Simulation summary

## TaNi3 (Pmmn)
DFT-HSE06 results
ΔH_f: -0.29 eV/atom

## SnTe2 (P-3m1)
DFT-HSE06 results
remark: doubtful: it includes the strain energy of another functional's geometry
ΔH_f: -0.06 eV/atom

## YHBr2 (P63/mmc)
r2SCAN+D3(BJ) results
ΔH_f: -1.92 eV/atom

## tetragonal RhV₅Si₂ (P-4m2)
DFT-PBEsol results
ΔH_f: -0.62 eV/atom

## Rh4S3OCl4 (P3m1)
rVV10 results
ΔH_f: -0.69 eV/atom

## cubic RhZrLiSi (F-43m)
PET-MAD-S 1.6 (machine-learned potential) results
ΔH_f: -0.74 eV/atom

## orthorhombic InTi₃N (Pmmm)
WC results
ΔH_f: -1.09 eV/atom

## tetragonal RhCr (P4/mmm)
OFR2 results
ΔH_f: 0.00 eV/atom